Crystal & System & Method & Remark & Result \\
\hline
amorphous Ga-Zn oxide (Ga:Zn = 2:1) & O atom (neighbours Ga at 1.76 Å (which has 4 O), Ga at 1.77 Å (4 O); 3.58 Å from the defect) at an O vacancy (charge +2; the missing O was bonded to 3 Ga and 1 Zn; nearest metals Ga at 2.4 Å, Ga at 2.4 Å, Ga at 2.5 Å, Zn at 2.7 Å and Zn at 3.0 Å) & LAK on r2SCAN geometries & such values missed their lab check; a learned potential made the glass; includes a lasting rearrangement of the glass & C_Q (e²qQ/h) of ¹⁷O 4.45 MHz; asymmetry parameter of the nuclear quadrupole interaction 0.86 \\
splitting of surface-bound SiFI₃ into surface-bound SiFI₂ and one iodine adatom on the molybdenum/silicon-terminated (110) face of tetragonal MoSi₂ & - & harmonic transition-state theory on r2SCAN+rVV10//rev-vdW-DF2 & the same calculation in rev-vdW-DF2 missed its lab check on barriers; it probably has a faster way to split & log10 of the forward rate constant in s⁻¹ at 200 °C 9.3; log10 of the forward rate constant in s⁻¹ at 300 °C 9.9; log10 of the forward rate constant in s⁻¹ at 400 °C 10.3; log10 of the reverse rate coefficient in s⁻¹ per surface site at 300 °C, for unit coverages of the reacting species 3.3; log10 of the reaction probability per incident gas molecule at 300 °C 0.0 \\
CdTe (F-43m) with N on 3.12% of the Te sites (4.5×10²⁰ cm⁻³) & periodic array of neutral dopants, at the undoped r2SCAN+rVV10 lattice, no spin-orbit coupling & TASK on r2SCAN geometries & not checked against measurements & valence-band shift ΔE_v relative to the undoped crystal, aligned at the host cores 0.007 eV; spectral weight retained by the valence band edge 95 %; nitrogen character of the valence band edge 2.4 %; host-core-aligned shift of the conduction band minimum (CBM) with doping -0.253 eV; CBM spectral weight 83 %; atom-projected weight of N at the conduction band edge E_C 3.2 % \\
additional tantalum atom in the amorphous Si₂N₂O matrix & charge +1, Fermi level at mid-gap, mean over cells' lowest sites & PBEsol on r2SCAN geometries & not checked against measurements; a learned potential made the glass; the guest binds to a flaw of the glass in some cells; the glass settled further in some cells; this method may prefer other sites & solution energy referenced to bulk Ta 1.96 eV; solution energy with a gas-phase Ta atom as reference -6.97 eV \\